First-principles data

When a thermal ALD recipe for Rh on Rh(111) that doses ethylcyclopentadienylrhodium dicarbonyl, O$_2$ and NH$_3$ in that order (doses: 10 Pa for 2 s then 100 Pa for 10 s then 100 Pa for 10 s, with 5 s purges) is calculated with a mean-field microkinetic model on RPBE//rev-vdW-DF2 (worse than guessing on published processes) (remark: this model missed its lab check; the model has no sink for the precursor's carbon, so any that stays limits growth; unlimited, CVD-like growth from an endless supply of gas, with solid C favoured; the outcome rests on a by-product's vapour pressure, which is very unsure), the net Rh growth per cycle (400 °C) is 910 atoms/nm².